Crystal  Case  Functional  Remark  Computed band gap [eV]
ZrTe5  sheet  HSE06  doubtful: the step to a band edge, which was taken from another method's bands, may not hold here  0.00